First-principles data

ScInAl₂N₄ [P-4m2], (100) plane strained biaxially by +1.2% / PBEsol / minimum optical phonon frequency ω_min at the Γ point (imaginary modes negative): 115.1 1/cm / isotropic average of the lattice thermal conductivity tensor at room temperature: 57.46 W/m·K / κ_L (⊥ c, 300 K): 74.68 W/m·K / phonon thermal conductivity along the c-axis at room temperature: 23.02 W/m·K / directionally averaged lattice thermal conductivity at room temperature without isotope scattering: 57.66 W/m·K